DFT results

- a-InGaZnO₄ obtained at a quenching rate of 270 K ps⁻¹, Zn atom (bonded to 4 O; 2.48 Å from the defect) at interstitial H (charge -1; as a hydroxyl; nearest metals Zn at 2.4 Å, Zn at 2.5 Å, In at 2.7 Å, In at 2.8 Å and Ga at 3.2 Å): r²SCAN (remark: not checked against measurements; a learned potential made the glass; metals trap two of the electrons, and in HSE06 such forms are almost never as stable as charge +1; without the cell's charged background, about 0.2 eV higher per unit of positive charge; with the core hole its sign may differ) initial-state zinc 1s core-electron binding energy minus its mean value in the film without defects 0.11 eV, Zn 1s binding energy shift without final-state effects, relative to the same atom in the absence of the defect 0.02 eV
- amorphous SiO₂ surface with an OH density of 4.1 nm⁻², reaction O-H* + Hf(MeCp)2Me(OMe) → O-Hf(MeCp)2(OMe)* + CH4 (Hf(MeCp)2Me(OMe) = methoxo(methyl)bis(methylcyclopentadienyl)hafnium), 1.45 nm² cell: ωB97M-V//r2SCAN+rVV10 (remark: r2SCAN+rVV10 missed its lab check on barriers; a lower path may exist; one patch of a glass that a learned potential made; the reference surface relaxed to a lower form; the slab has a lower form) activation energy from the adsorbed state 1.00 eV, ETS relative to the separated reactants -0.61 eV